1. Si22C22O33H66 supercell representing low-k OSG (SiCOH) with one terminal methyl per Si, one CH4 molecule, saddle-point configuration at the limiting constriction of one cell, centered 2.01 Å from the nearest atom of the unperturbed glass matrix, minimum contact distance 2.11 Å (H to H): r²SCAN+rVV10 (remark: the glass is a bond-switching model; what the saddle joins is unconfirmed; a lower path may be missing; the top is approximate, as no saddle converged) 7th highest harmonic frequency from the guest-only partial Hessian 1330 1/cm, 8th highest harmonic frequency from the guest-only partial Hessian 1320 1/cm, 9th highest harmonic frequency from the guest-only partial Hessian 1310 1/cm, 10th highest harmonic frequency from the guest-only partial Hessian 310 1/cm, 11th highest harmonic frequency from the guest-only partial Hessian 180 1/cm, 12th highest harmonic frequency from the guest-only partial Hessian 170 1/cm
2. one Ti atom on free-standing monolayer GaS with one S vacancy in the upper face: HSE06+rVV10 on r²SCAN+rVV10 geometries (remark: the same calculation in r2SCAN+rVV10 missed its lab check; a lower state that displaces an atom of the sheet isn't counted) E_ads at the most favorable site, referenced to the isolated atom, positive for binding 3.86 eV, energy at the most stable site relative to an adatom on the pristine sheet -2.71 eV